{"compound": "ordered Zr0.75Hf0.25O2", "space_group": "Pmm2, #25", "method": "revPBE", "remark": "doubtful", "hole mass (harmonic mean over directions) [m_e]": 1.221}
{"compound": "HfGeO4", "space_group": "P-4m2, #115", "method": "PBE", "remark": "doubtful", "hole mass (harmonic mean over directions) [m_e]": 1.583}
{"compound": "Pb6SSe2Te3", "space_group": "C2/m, #12", "method": "LAK", "remark": "doubtful", "hole mass (harmonic mean over directions) [m_e]": 0.153}
{"compound": "ZrPtS2Se2", "system": "sheet, -0.75% equibiaxial in-plane strain", "method": "r2SCAN", "hole mass (harmonic mean over directions) [m_e]": 0.690, "energy relative to the unstrained cell [meV/atom]": 1.270, "mean in-plane stress, positive in tension [N/m]": -0.683}